First-principles data

Calculations on the gas-phase dissociative electron attachment e⁻ + AlF3(NHMe2) → AlF2(NHMe2) + F⁻ with PBE0-D3(BJ)//ωB97X-D3(BJ) (remark: not checked against measurements) yield a thermochemical threshold energy at 0 K of 3.68 eV.